* Au8 Mg2 Zn1 [#71]: DFT (r2SCAN) ⟨V_Bader⟩(Mg) 5.5 Å³, ⟨V_Bader⟩(Au) 21.4 Å³, ⟨V_Bader⟩(Zn) 10.9 Å³
* Sn7 Zr10 [#162]: DFT (r2SCAN) unscreened Drude plasma frequency ħω_p 2.21 eV, lowest principal unscreened plasma frequency 1.64 eV, energy of the lowest-lying plasmon 16.11 eV, opaque-surface solar absorptance α_sol 49 %, visible light transmission (VLT) through a 10 nm film 29 %, hyperbolic bandwidth 0.00 eV
* Be1 La3 S7 Sb1 [#173]: DFT (r2SCAN) hull distance 96 meV atom⁻¹, cohesive energy per atom 4.98 eV atom⁻¹, mass density 4.45 g/cm³, formation energy with SOC -1.743 eV atom⁻¹
* Cs2 O12 Po3 Ti1 [#166]: DFT (r2SCAN) number of electrons in occupied 2p states per O atom 4.9, centroid of the occupied O 2p PDOS (E_VBM = 0) -1.93 eV
* Fe1 Ga1 Mn1 [#107]: DFT (r2SCAN) mass density 7.50 g/cm³
* Ca4CdSe5 [R-3m]: r2SCAN+rVV10 volume 25 Å³ per atom
* O5 Ta2 [#55]: DFT (r2SCAN) ΔE(VB1–VB2) 0.00 eV
* MgNb2O6 [C2/m]: DFT (r2SCAN) bulk elastic modulus 115 GPa